First-principles data

Crystal	Space group	Theory	Remark	Result
ScPd$_5$Cu$_2$	Pbam	DFT-r2SCAN	-	R(450 nm) 56 %; R(550 nm) 57 %; R(633 nm) 61 %; R(650 nm) 62 %
La2Pt4AuAl3	P-4m2	DFT-r2SCAN	-	minimum platinum–aluminum bond distance d$_{min}$ 2.48 Å; minimum platinum–gold bond distance d$_{min}$ 2.76 Å; minimum lanthanum–platinum bond distance d$_{min}$ 3.11 Å
YZrPd$_6$	P4/mmm	DFT-r2SCAN	-	calculated energy gap 0.0 eV
Sr$_2$Pt$_4$ZnAl$_3$	P$\bar{4}$m2	DFT-r2SCAN	-	Zn quadrupolar coupling constant C$_Q$ (absolute value) 10.1 MHz; highest Zn NQR frequency 3.03 MHz
KFe$_3$(SeO$_4$)$_2$(OH)$_6$	R$\bar{3}$m	r²SCAN+U	-	minimum hydrogen–oxygen bond distance d$_{min}$ 0.97 Å; minimum selenium–oxygen bond distance d$_{min}$ 1.63 Å; minimum iron–oxygen bond distance d$_{min}$ 1.99 Å; minimum potassium–oxygen bond distance d$_{min}$ 2.89 Å
Na$_2$H$_2$P$_2$O$_7$	Fddd	DFT-r2SCAN	-	CBM effective mass 0.54 m_0
C$_3$H$_2$K$_2$O$_5$	P2$_1$/c	r²SCAN+rVV10	-	oxygen 2p occupation number per atom 4.8; occupied O 2p band centre relative to the VBM -2.74 eV
CaGaSn$_2$	P4/mmm	DFT-r2SCAN	-	average volume of calcium atoms by Bader partitioning 14.0 Å3; average volume of gallium atoms by Bader partitioning 24.4 Å3; average volume of tin atoms by Bader partitioning 29.9 Å3
HfCu$_8$In$_3$	R3m	DFT-r2SCAN	-	plasma frequency ω$_p$ 3.57 eV; root-mean-square Fermi velocity 5.34 ×10⁵ m/s; ρ$_{0λ}$ product 24.6 ×10⁻¹⁶ Ω m²; ω$_p$,min 3.56 eV; maximum Drude plasma frequency 3.58 eV; ρ × λ (best axis) 24.3 ×10⁻¹⁶ Ω m²
Sc$_6$InAs$_2$Te$_3$	C2/m	DFT-r2SCAN	-	calculated E$_g$^SOC 0.00 eV
Zr3Pd2Al7	R-3m	DFT-r2SCAN	-	average volume of zirconium atoms by Bader partitioning 16.9 Å3; average volume of palladium atoms by Bader partitioning 25.6 Å3; average volume of aluminum atoms by Bader partitioning 14.4 Å3
Pb$_2$BrCl$_3$	P3m1	r²SCAN+rVV10	-	formation energy from the elements -1.3 eV per atom
BaPd$_3$Ag$_2$	P6/mmm	DFT-r2SCAN	-	ε′(633 nm) -0.76; imaginary part of the dielectric function at 633 nm 22
LiHo$_4$Ge$_4$	Pnma	DFT-r2SCAN	-	smallest germanium–germanium separation d$_{min}$ 2.52 Å; minimum lithium–germanium bond distance d$_{min}$ 2.67 Å; minimum holmium–germanium bond distance d$_{min}$ 2.83 Å
La$_3$Ni$_2$Si$_2$	Immm	DFT-r2SCAN	-	bare intraband plasma frequency ħω_p 2.37 eV; smallest principal Drude plasma energy ħω_p 1.71 eV; lowest plasmon frequency 13.02 eV; −ε$_1$/ε$_2$ at 633 nm 0.02; solar absorptivity of the opaque material 45 %; VLT (10 nm film) 29 %
Ta2FeNi9	P4/mmm	DFT-r2SCAN	-	saturation magnetisation μ_0M_s 0.39 T; spin polarization P at the Fermi energy -25 %
In$_2$Se	I4$_1$/amd	DFT-HSE06	-	calculated E$_g$^SOC 0.00 eV
Cu$_4$ZrS$_4$	I$\bar{4}$2m	DFT-r2SCAN	-	slope of E$_g$ versus pressure -17.0 meV/GPa; calculated band gap volume deformation potential 1.37 eV; calculated volume deformation potential of the minimum direct band gap -0.80 eV; hydrostatic bulk modulus 80.3 GPa
CaMg$_3$Zn$_4$	Pmma	DFT-r2SCAN	-	average volume of calcium atoms by Bader partitioning 14.7 Å3; average volume of magnesium atoms by Bader partitioning 8.1 Å3; average volume of zinc atoms by Bader partitioning 29.2 Å3
NaPr$_2$(SO$_4$)$_2$F$_3$	C2/c	r²SCAN shifted to the HSE06 gap	4f levels left out	direct absorption onset at α = 1 μm⁻¹ 8.26 eV; calculated absorption onset relative to the band gap 0.08 eV; direct absorption onset at α = 10 μm⁻¹ 8.49 eV; optical absorption coefficient for vertical transitions at a wavelength of 589 nm 0.00 per μm; theoretical maximum power conversion efficiency of a 0.5 μm thick solar cell from direct absorption 0.0 %
RbMnP$_3$O$_9$	R3	r²SCAN+U	-	energy above the convex hull 0.0 meV atom⁻¹; density ρ 2.74 g cm⁻³
Cs2MgInSb2	Ibam	r²SCAN+rVV10	-	CIE L* 66; colour parameter a* 6; b* (CIELAB color) 4; CIELAB chroma C* 8
Tl$_3$AgF$_6$	C2/m	DFT-r2SCAN	-	average QTAIM charge of Tl 1.21 e; average QTAIM charge of Ag 0.84 e; average QTAIM charge of F -0.75 e
SrPb$_4$S$_5$	Immm	r²SCAN+rVV10	-	calculated smallest valence-to-conduction band separation at the same k-point 1.21 eV; calculated E$_g$^SOC 0.63 eV
Y2SiO4Se	Pbcm	DFT-r2SCAN	-	m*$_{DOS}$ (electrons) 2.4 m_0; conduction-band effective DOS at 300 K 9.1e+19 cm⁻³; gap to the next-higher conduction band 0.03 eV; effective hole mass 0.97 m_0; density of states effective mass of holes 4.3 m_0; valence-band effective DOS at 300 K 2.2e+20 cm⁻³
Al$_2$O$_3$	P1	r²SCAN with spin–orbit coupling	-	SOC-induced valence-band spin splitting 0.00 meV; spin splitting Δ$_{CB}$ 0.00 meV
Ba$_2$AlSnS$_5$	Cmc2$_1$	r²SCAN+rVV10	-	formation energy from the elements -1.6 eV per atom
Y$_2$Hf$_2$Ir$_3$	R$\bar{3}$m	DFT-r2SCAN	-	formation energy from the elements -1.0 eV per atom
Nb$_5$V$_3$S$_{20}$	Cm	r²SCAN+rVV10	-	Nb 4d contribution to N(E$_F$) in states per eV per Nb atom 0.23; V 3d contribution to N(E$_F$) in states per eV per V atom 0.12; S 3p contribution to N(E$_F$) in states per eV per S atom 0.035
AsO$_2$	Pnma	DFT-HSE06	-	calculated smallest valence-to-conduction band separation at the same k-point 5.74 eV; calculated E$_g$^SOC 5.53 eV
CuAuSeS$_3$	P2$_1$/m	DFT-r2SCAN	-	m*$_{DOS}$ (electrons) 1.2 m_0; conduction-band effective DOS at 300 K 3.3e+19 cm⁻³; gap to the next-higher conduction band 0.70 eV; effective hole mass 1.0 m_0; density of states effective mass of holes 2.5 m_0; valence-band effective DOS at 300 K 1e+20 cm⁻³
Li2GaAlS4	I-4	r²SCAN shifted to the HSE06 gap	-	refractive index perpendicular to the c axis at 589 nm 2.15; index of refraction along c at a wavelength of 589 nm 2.17